First-principles data

* indium vanadium oxide (InVO4) [P-1, triclinic], (010)-oriented surface: r2SCAN surface energy 0.64 J/m²
* LiPd6Pb [P63/mmc], (10-11) surface: r2SCAN surface energy 1.20 J/m²
* B1 CaPo, (100)-oriented surface: r2SCAN+rVV10 surface energy 0.42 J/m²
* Al2GeTe [I-42d], (101) surface: r2SCAN+rVV10 (remark: may be polar) surface energy 0.90 J/m²
* ScCu6Si2 [P4/mmm], (103) surface: r2SCAN surface energy 1.53 J/m²
* Hf-Zr compound HfZr3 [P6/mmm, hexagonal], (10-10)-oriented surface: r2SCAN surface energy 2.08 J/m²
* Y-Ag-Bi compound Y5Ag2Bi [I4/mcm, tetragonal], (114)-oriented surface: r2SCAN+rVV10 surface energy 1.20 J/m²
* Nd2ScSi2 [P4/mbm], (310) surface: r2SCAN surface energy 1.28 J/m²
* Zr4TaN4 [I4/m], (100) surface: r2SCAN+rVV10 surface energy 2.66 J/m²
* erbium magnesium selenide (Er2MgSe4) [Fd-3m, cubic], (310)-oriented surface: r2SCAN+rVV10 surface energy 0.81 J/m²
* Y3Pd2In3 [Cmcm], (170) surface: r2SCAN surface energy 1.01 J/m²
* MgCdSn2P4 [I-4], (312) surface: r2SCAN+rVV10 (remark: may be polar) surface energy 1.00 J/m²